HSE06-D3(BJ)//r²SCAN+rVV10 gives the etch step (*Si)3Si(NH2) + HCl(g) → (*Si)2SiCl(NH2) + *SiH (HCl breaking the Si-Si back bond) on Si(111), with one H on each top Si atom (1.15 nm² cell) (remark: its k-points omit Γ, so the gap may be too wide) a calculated Eg of the thin slab before reaction, surface states included of 1.85 eV, a slab HOMO energy vs. vacuum before the reaction step of -5.05 eV, a lowest unoccupied level of the slab relative to the vacuum level before reaction of -3.20 eV, a calculated energy gap Eg of the thin slab with its surface states at the transition state of 1.88 eV and a calculated band gap of the thin slab with adsorbed products, including surface states of 1.90 eV.

HSE06-D3(BJ)//r²SCAN+rVV10 predicts that the etch step (*O)SiF3 + HCl(g) → *OH + SiClF3(g) (HCl breaking the last Si-O back bond) on α-cristobalite SiO2(101) with 4.9 single silanols per nm² (1.63 nm² cell) has a calculated Eg of the thin slab before reaction, surface states included of 7.75 eV, a slab HOMO energy vs. vacuum before the reaction step of -9.20 eV, a lowest unoccupied level of the slab relative to the vacuum level before reaction of -1.45 eV, a calculated Eg (thin slab with surface states, after the step, any gaseous product desorbed) of 7.76 eV, a position of the slab's highest occupied electronic level after the step and loss of any gaseous product (vacuum level set to zero) of -9.21 eV and a lowest unoccupied eigenvalue of the reacted slab, referenced to the vacuum level, with no gas-phase products present of -1.45 eV.